1. adsorbed SiH2I2 on a dried amorphous SiO2 surface having strained, exposed Si atoms and 1.4 free OH groups per nm², coverage 0.69 per nm², intact: r²SCAN+rVV10 (remark: one small patch, and a learned potential made the glass; the surface is metastable, as it has a lower form; at best metastable, as a reacted form is lower in r2SCAN+rVV10) d_min(H···I) for O-H···I hydrogen bonds donated by the surface 2.70 Å, largest adsorption-induced change in I-Si bond length 0.040 Å, largest adsorption-induced change in Si-H bond length -0.008 Å
2. MeOH adsorbed on β-Si3N4(0001) with 6.0 F and 6.0 NH per nm², coverage 0.67 per nm², intact: r²SCAN+rVV10 shortest O-H···F hydrogen bond length, from adsorbate H to acceptor F 1.94 Å, largest adsorption-induced change in C-O bond length 0.007 Å, largest adsorption-induced change in O-H bond length 0.003 Å, largest adsorption-induced change in C-H bond length -0.002 Å